Computed values

A15 Nb3Al in Pm-3n, Zn substituting for Al, 1 in 8 | PBEsol | substitutional energy 0.77 eV
AlB2-type yttrium diboride in P6/mmm, hexagonal, Zr_Y center, 1 of 8 replaced | WC (remark: doubtful: it includes the strain energy of another functional's geometry) | substitutional energy -1.04 eV